First-principles data

| crystal | space group | functional | result |
|---|---|---|---|
| rhombohedral Ba3AgPuS6 | R-3c, No. 167 | r2SCAN+rVV10 | field gradient Vzz (S) 1.99 ×10²¹ V/m²; field gradient's asymmetry (S) 0.64; quadrupole coupling size (S) 3.34 MHz; highest NQR line (S) 1.78 MHz |
| monoclinic CuRuI6 | C2/m, No. 12 | r2SCAN+U+rVV10 | states at the Fermi level per eV per atom of its element (Cu 3d) 0.42; states at the Fermi level per eV per atom of its element (Ru 4d) 1.63; states at the Fermi level per eV per atom of its element (I 5p) 0.61 |
| orthorhombic Sc5Pd2In4 | Pbam, No. 55 | DFT-r2SCAN | states at the Fermi level per eV per atom of its element (Sc 3d) 0.66; states at the Fermi level per eV per atom of its element (Pd 4d) 0.091; states at the Fermi level per eV per atom of its element (In 5s) 0.022; states at the Fermi level per eV per atom of its element (In 5p) 0.25 |
| NaLi2SbCl8 | P-1 | r2SCAN+rVV10 | volume 25 Å³/atom |